Computed values

- indium gallium zinc oxide (P2/m), interstitial F atom neighboring a F dopant on an O site, Ga and Zn ordered in rows, charge +2, spin 1, on the O site with 2 Ga and 2 Zn at a mean 1.99 Å, about C1 symmetry, nucleus: In with 6 O at 2.15 to 2.24 Å, 3.08 Å from the atom with the most spin: DFT-HSE06 (remark: the defect's images may have set the spin's place; the isotropic part lacks core polarization) smallest-magnitude principal component of the indium-115 hyperfine interaction -7.60 MHz, A(¹¹⁵In) principal value (second largest in magnitude) -7.94 MHz, principal ¹¹⁵In hyperfine coupling constant of largest magnitude -8.73 MHz
- cubic diindium trioxide, N dopant on an O site, charge 0, spin 1/2, about C1 symmetry, nucleus: In with 5 O at 2.17 to 2.21 Å and 1 N at 2.19 Å, 2.19 Å from the atom with the most spin: DFT-HSE06 (remark: the isotropic part lacks core polarization) smallest-magnitude principal component of the indium-115 hyperfine interaction -160 MHz, A(¹¹⁵In) principal value (second largest in magnitude) -164 MHz, principal ¹¹⁵In hyperfine coupling constant of largest magnitude -169 MHz